DFT results

Crystal	Symmetry	System	Method	Result
Zr<sub>3</sub>Ta<sub>5</sub>C<sub>8</sub>	#166	-	DFT-PBEsol	lattice constant a 3.193 Å; lattice constant c 62.81 Å; density 11.45 g/cm³; mean distance to the nearest neighbour 2.244 Å; shortest distance from Ta to its first shell of neighbours 2.227 Å; longest distance from Ta to its first shell of neighbours 2.236 Å
PbZnTe<sub>2</sub>	#140	2 GPa	DFT-PBEsol	lattice constant a 7.757 Å; lattice constant c 6.920 Å; density 8.420 g/cm³; mean distance to the nearest neighbour 2.825 Å; shortest distance from Zn to its first shell of neighbours 2.659 Å; longest distance from Zn to its first shell of neighbours 2.659 Å
Pb<sub>2</sub>TiSnO<sub>6</sub>	#107	biaxial ε<sub>∥</sub> = +0.5%, (001) plane	DFT-PBE	lattice constant a 5.513 Å; lattice constant c 9.807 Å; density 7.542 g/cm³; mean distance to the nearest neighbour 2.041 Å; shortest distance from O to its first shell of neighbours 1.734 Å; longest distance from O to its first shell of neighbours 2.078 Å
MgCu2SnTe4	I-4	-1% uniaxial strain along [001]	DFT-PBEsol	lattice constant a 6.186 Å; lattice constant c 12.20 Å; density 5.554 g/cm³; mean distance to the nearest neighbour 2.606 Å; shortest distance from Sn to its first shell of neighbours 2.809 Å; longest distance from Sn to its first shell of neighbours 2.809 Å
NbNBr	#31	-	r2SCAN+D3(BJ)	lattice constant a 3.241 Å; lattice constant b 7.958 Å; lattice constant c 4.958 Å; density 4.852 g/cm³; mean distance to the nearest neighbour 2.130 Å; shortest distance from N to its first shell of neighbours 1.867 Å
ordered Ge<sub>0.625</sub>Si<sub>0.375</sub>	#8	uniaxially strained by +1.5% along [100]	DFT-PBEsol	lattice constant a 13.29 Å; lattice constant b 3.947 Å; lattice constant c 6.825 Å; density 4.218 g/cm³; mean distance to the nearest neighbour 2.406 Å; shortest distance from Si to its first shell of neighbours 2.378 Å
HfCoSi	#216	-	DFT-PBEsol	lattice constant a 5.719 Å; density 9.429 g/cm³; mean distance to the nearest neighbour 2.476 Å
W<sub>2</sub>MoReSe<sub>8</sub>	#156	uniaxially strained by -2% along [1-100]	PBE+D3(BJ)	lattice constant a 3.226 Å; lattice constant c 25.50 Å; density 9.162 g/cm³; mean distance to the nearest neighbour 2.517 Å; shortest distance from Se to its first shell of neighbours 2.511 Å; longest distance from Se to its first shell of neighbours 2.533 Å